First-principles data

r2SCAN run on Sc₄Rh₃Ir in P4/mmm, no. 123, (112) surface finished: γ_surf = 1.88 J/m2
r2SCAN+U run on layered LiCoO₂, (101̄4) surface, no spin finished: γ_surf = 1.43 J/m2
HSE06 run on S in R-3 finished: calculated smallest direct gap = 3.02 eV
r2SCAN, from the Fermi surface run on W3Mo in Fm-3m finished: average plasma frequency = 7.18 eV